Simulation summary

formula  symmetry  method  remark  result
TiNiAl2  Pmn21, No. 31  LDA  -  calculated band gap 0.0 eV
CoNiSi2  P4/mmm  PBE  -  formation energy -0.4 eV/atom
SnSi6C7  R3m, No. 160  PBEsol+D3  -  hole mass (harmonic mean over directions) 0.587 m_e
ordered PbHf0.5Zr0.5O3  I4/m, No. 87  PBE  doubtful: it includes the strain energy of another functional's geometry  formation energy -2.5 eV/atom